Computed values

Compound, Symmetry, Theory, net magnetization [Bohr magnetons per atom]
Ba2BiH, #129, DFT (r2SCAN), 0.00
SrCu2O2, #141, r2SCAN+U, 0.00
Na2Nb4O11, R3c, r2SCANh, 0.00
Ta9VO25, I-4, DFT (r2SCAN), 0.00
LiMg3Cu8, R3m, DFT (r2SCAN), 0.00
RbAg2AsS4, #121, hybrid DFT (HSE06), 0.00
ScZr2N3, #164, DFT (r2SCAN), 0.00
Hf3Tc2Tl, #123, DFT (r2SCAN), 0.00